Computed values

DFT (PBEsol) predicts that cubic InPdHfMg [F-43m] has a density of states within about 0.2 eV of the Fermi level of 0.413 states/eV per atom, a shear modulus (Hill average) of 29.61 GPa, a Young's modulus (Hill average) of 81.45 GPa, an elastic constant C11 of 123.1 GPa, an elastic constant C12 of 101.8 GPa and an elastic constant C44 of 56.99 GPa.
optB88-vdW gives cubic Sc4N3 [Pm-3m] a density of states within about 0.2 eV of the Fermi level of 0.494 states/eV per atom.
DFT (r2SCAN) gives cubic Ni4N (+2.4% isotropic strain within the (001) plane) (remark: doubtful: the cells may be in different spin or electronic states, so their differences needn't come from the stated change) a density of states within about 0.2 eV of the Fermi level of 1.086 states/eV per atom, a spin polarisation near the Fermi level of -68.60 %, a largest spin moment on one atom of 1.046 μB, an energy relative to the unstrained cell of 1.246 meV/atom and a mean in-plane stress, positive in tension of 7.063 GPa.
hybrid DFT (HSE06) gives Cr4Ru [I4/m] (-2% biaxial strain in the (001) plane) a density of states within about 0.2 eV of the Fermi level of 0.672 states/eV per atom, an energy relative to the unstrained cell of 18.36 meV/atom and a mean in-plane stress, positive in tension of -13.10 GPa.
OFR2 predicts that cubic ZrYF6 [Fm-3m] (uniaxial [110] strain of +1.5%, laterally clamped) has a density of states within about 0.2 eV of the Fermi level of 0.992 states/eV per atom.
DFT (r2SCAN) predicts that tetragonal Hf5CN4 [I4/m] (at 6 GPa) has a density of states within about 0.2 eV of the Fermi level of 0.254 states/eV per atom.
DFT (PBEsol) predicts that tetragonal CuPt2Y [P4/mmm] (lattice fixed to that of YPt2Pd) has a density of states within about 0.2 eV of the Fermi level of 0.196 states/eV per atom, a mean Fermi velocity of 6.795 10⁵ m/s, a Drude plasma energy (mean over directions) of 4.016 eV, a Drude plasma energy (in the basal plane) of 3.884 eV, a Drude plasma energy (along c) of 4.268 eV and a resistivity times mean free path, ρλ (mean over directions) of 23.26 10⁻¹⁶ Ω m².
WC predicts that SrYAl4 [I-4m2] has a density of states within about 0.2 eV of the Fermi level of 0.656 states/eV per atom.
DFT (PBEsol) gives hexagonal AlTaTi [P6_3/mmc] a density of states within about 0.2 eV of the Fermi level of 0.409 states/eV per atom, a shear modulus (Hill average) of 90.62 GPa, a Young's modulus (Hill average) of 227.9 GPa, an elastic constant C11 of 289.6 GPa, an elastic constant C12 of 106.6 GPa and an elastic constant C13 of 69.07 GPa.
hybrid DFT (HSE06) gives orthorhombic CuIrMoW [Pmmm] a density of states within about 0.2 eV of the Fermi level of 0.683 states/eV per atom and a mean Fermi velocity of 4.963 10⁵ m/s.
DFT (PBEsol) gives tetragonal ThSiSe [I4/mmm] (sheared by +4.5% between the [110] and [001] axes) a density of states within about 0.2 eV of the Fermi level of 0.169 states/eV per atom, an energy relative to the unstrained cell of 8.729 meV/atom and a shear stress of 2.728 GPa.
rVV10 gives WC-type MoP (+1.6% uniaxial strain parallel to [1-100]) a density of states within about 0.2 eV of the Fermi level of 0.450 states/eV per atom, a mean Fermi velocity of 5.538 10⁵ m/s, an energy relative to the unstrained cell of 3.043 meV/atom and a uniaxial stress, positive in tension of 4.081 GPa.